{"formula": "β-N4Si3", "sg": "P63/m, hexagonal", "case": "Mg_{i} center", "xc": "r²SCAN with HSE06 band edges", "remark": "further charges may be stable", "full width at half maximum of the emission band at room temperature for hole capture at charge +1 [eV]": 0.59}
{"formula": "N12P6SZn4", "sg": "I-43m, cubic", "case": "V_{S} center", "xc": "r²SCAN with HSE06 band edges", "remark": "further charges may be stable", "full width at half maximum of the emission band at room temperature for hole capture at charge +1 [eV]": 0.69}
{"formula": "GeMgN2", "sg": "I-42d, tetragonal", "case": "Li_{Mg} center", "xc": "r²SCAN with HSE06 band edges", "remark": "further charges may be stable", "PL FWHM (300 K, electron capture, initial charge 0) [eV]": 0.54}
{"formula": "R-Nb2O5", "case": "V_{O} center, atomic position 4i: 0.15, 0, 0.51", "xc": "DD-RSH-CAM", "remark": "further charges may be stable", "full width at half maximum of the emission band at room temperature for hole capture at charge +1 [eV]": 0.65}
{"formula": "Al4AsSb3", "sg": "P-43m, cubic", "case": "As_{Al} center", "xc": "r²SCAN+rVV10 with HSE06 band edges", "PL FWHM (300 K, electron capture, initial charge +1) [eV]": 0.20}
{"formula": "wurtzite-derived Mg2N3P", "case": "Li_{Mg} center", "xc": "r²SCAN with HSE06 band edges", "remark": "further charges may be stable", "PL FWHM (300 K, electron capture, initial charge 0) [eV]": 0.64}
{"formula": "monoclinic O2Zr", "case": "Sm_{Zr} center", "xc": "r²SCAN with HSE06 band edges", "PL FWHM (300 K, electron capture, initial charge 0) [eV]": 0.73}
{"formula": "Al7BN8", "sg": "Cm, monoclinic", "case": "B_{Al} center, Wyckoff position 2a (0.52, 0, 0.0)", "xc": "HSE", "PL FWHM (300 K, electron capture, initial charge +1) [eV]": 0.75}